compound	space group	functional	principal EFG component Vzz at the Mn site [×10²¹ V/m²]	electric field gradient asymmetry η at the manganese nucleus	magnitude of CQ(Mn) [MHz]	max. NQR freq. (Mn) [MHz]
MnFe5Al6	No. 65	r2SCAN meta-GGA	4.67	0.04	37.3	11.2